Calculated properties

| Compound | Case | Method | Remark | Result |
|---|---|---|---|---|
| Si(001)-(2×1)-Cl surface | reaction SiH4(g) + Cl* → H* + SiH3Cl(g) (exchange with a surface group; the two bonds swap partners) at a surface Ge atom next to Si, surface cell area 2.36 nm² | transition-state theory on ωB97M-V//r2SCAN+rVV10 | not checked against measurements; other bonds change too | decadic logarithm of the rate per available site in 1/s, from the gas phase over the barrier, at 1 Torr and 400 °C -6.6; decadic logarithm of the rate per available site in 1/s, from the gas phase over the barrier, at 1 Torr and 600 °C -4.4; decadic logarithm of the rate per available site in 1/s, from the gas phase over the barrier, at 1 Torr and 800 °C -2.9; decadic logarithm of the rate per available site in 1/s, from the gas phase over the barrier, at 1 Torr and 1000 °C -1.9 |
| Cl-terminated Si(110) | reaction AsH3(g) + Cl* → AsH2* + HCl(g) (exchange with a surface group; the two bonds swap partners) at a surface Si atom, 1.25 nm² surface cell | transition-state theory on HSE06-D3(BJ)//r2SCAN+rVV10 with a CCSD(T) cluster correction | not checked against measurements; includes the strain of a crowded layer | decadic logarithm of the rate of passage over the barrier (s⁻¹ per empty site) starting from gas at 1 Torr and 400 °C -22.4; decadic logarithm of the rate of passage over the barrier (s⁻¹ per empty site) starting from gas at 1 Torr and 600 °C -16.8; decadic logarithm of the rate of passage over the barrier (s⁻¹ per empty site) starting from gas at 1 Torr and 800 °C -13.3; decadic logarithm of the rate of passage over the barrier (s⁻¹ per empty site) starting from gas at 1 Torr and 1000 °C -10.9 |
| amorphous SiO2 surface with an OH density of 4.1 nm⁻² | etch step (*O)Si(OH)3 + H2O(g) → *OH + Si(OH)4(g) (H2O breaking the last Si-O back bond, with a neighbouring group of the surface as the proton's relay; once the site has reacted with 1 H2O), 1.45 nm² cell, Si site starting with 1.61, 1.62, 1.63 and 1.64 Å bonds to O | transition-state theory on r2SCAN+rVV10 | this method missed its lab check on barriers; one patch of a glass that a learned potential made; one site of one small amorphous model; the products lie above the transition state; the surface is metastable, as it has a lower form | log10 of the rate in s⁻¹ at which a free site reacts over the barrier with the gas at 1 Torr, 25 °C -8.4; log10 of the rate in s⁻¹ at which a free site reacts over the barrier with the gas at 1 Torr, 250 °C -4.4; log10 of the rate in s⁻¹ at which a free site reacts over the barrier with the gas at 1 Torr, 600 °C -2.1; log10 k (k in s⁻¹) at 25 °C, starting from the adsorbed state -7.6; log10 k (k in s⁻¹) at 250 °C, starting from the adsorbed state 0.7; log10 k (k in s⁻¹) at 600 °C, starting from the adsorbed state 5.0 |
| β-Si3N4(0001) (clean surface) | etch step CH3F(g) → CH3 (on 1 N) + F (on 1 Si) (CH3F breaking its C-F bond), 1.50 nm² supercell | transition-state theory on rev-vdW-DF2//r2SCAN+rVV10 | not checked against measurements; a lower path may exist; the surface is metastable, as it has a lower form | log base 10 of the number of barrier crossings per second per open site from the gas at 600 °C and 1 Torr 4.4; log₁₀ of the surface reaction rate constant k (s⁻¹) from the adsorbed state at 25 °C 3.4; log₁₀ of the surface reaction rate constant k (s⁻¹) from the adsorbed state at 250 °C 7.3; log₁₀ of the surface reaction rate constant k (s⁻¹) from the adsorbed state at 600 °C 9.5 |
| Ge(111), with one H on each top Ge atom | etch step (*Ge)3GeH + HBr(g) → (*Ge)3GeBr + H2(g) (HBr replacing H), 1.25 nm² cell | transition-state theory on HSE06-D3(BJ)//r2SCAN+rVV10 with a CCSD(T) cluster correction | r2SCAN+rVV10 missed its lab check on barriers | log base 10 of the number of barrier crossings per second per open site from the gas at 25 °C and 1 Torr -16.6; log base 10 of the number of barrier crossings per second per open site from the gas at 250 °C and 1 Torr -7.9; log base 10 of the number of barrier crossings per second per open site from the gas at 600 °C and 1 Torr -3.1; log₁₀ of the surface reaction rate constant k (s⁻¹) from the adsorbed state at 25 °C -9.3 |